DFT results

Cd substituting for Ag in AuAgIn4 [P4/mmm] (1 in 4) was studied in r2SCAN, where its a-axis length equals 4.673 Å, its c-axis lattice parameter equals 6.657 Å, its doped-site bond distance d_avg, averaged over the 8 nearest neighbours equals 2.949 Å and its volume change per atom equals 1.563 %.
Within r2SCAN, Ba2AuZn3 [Fmmm] is found to have an a-axis length of 9.203 Å, a b of 9.226 Å and a c-axis lattice parameter of 15.89 Å.